First-principles data

Compound & Space group & System & Method & Volume [Å³ per atom] \\
\hline
La2 Sb4 Zn3 & P-43m, no. 215 & under 1 GPa pressure & SevenNet-l3i5 (machine-learned potential) & 36 \\
ordered Zr0.75Ti0.25O2 & I-42m, no. 121 & (001) in-plane biaxial strain of -1.5% & GGA-PBE & 11 \\